First-principles data

With MACE-MPA-0 (machine-learned potential), we obtain for CSe2 (carbon diselenide) (space group P4_2/mnm) (at 3 GPa, initial structure P41212) (remark: doubtful: it includes the strain energy of another functional's geometry) an enthalpy with the P42/mnm phase taken as zero of -7.77 meV per atom.
With SCAN, we obtain for CTe2 (carbon ditelluride) (space group Cmce) (at 2 gigapascals) (remark: doubtful: it includes the strain energy of another functional's geometry) an enthalpy with the P42/mnm phase taken as zero of -55.98 meV per atom.
With PET-OMAD-S (machine-learned potential), we obtain for CS2 (carbon disulphide) (space group Cmce) (at 1.5 gigapascals) (remark: doubtful: it includes the strain energy of another functional's geometry) an enthalpy with the P42/mnm phase taken as zero of -12.17 meV per atom.